[r²SCAN+rVV10] free-standing ZrO2 slab (parent phase: tetragonal P42/nmc, orientation: (110), cation layers: 12), indexed on a 3.6 × 3.6 × 5.2 Å cell, bare (remark: not checked against measurements; it may have no barrier to the lower form; only metastable; the k-mesh can miss a band edge): E_vac − E_VBM averaged over both surfaces = 7.46 eV, E_vac − E_CBM averaged over both faces = 3.56 eV, calculated band-gap energy (counting any surface states) = 3.90 eV
[one-shot HSE06 on r²SCAN+rVV10 orbitals and geometries] free-standing (111) slab of polar orthorhombic (Pca21) HfO2 with 3 cation layers, polar axis c, with 1 × (F⁻ added on the positive face and O replaced by F on the negative face) per 45 Å² cell (remark: this method missed its lab check; the k-mesh can miss a band edge): ionisation energy I from bulk E_v at the surface with positive bound charge = 8.67 eV, ionisation potential from the bulk valence band maximum at the negatively polarised face = 8.12 eV
[one-shot HSE06 on r²SCAN+rVV10 orbitals and geometries] isolated slab with 5 metal-atom layers built from bulk non-polar Pbcn Hf0.5Zr0.5O2 in the (011) orientation, indexed on a 4.9 × 5.7 × 5.2 Å cell, Hf and Zr in alternate planes, bare (remark: this method missed its lab check; it may have no barrier to the lower form; only metastable; the k-mesh can miss a band edge): bulk-based ionization potential (IP) of the surface with higher E_vac = 7.70 eV, IP (bulk VBM, lower-vacuum-level side) = 7.41 eV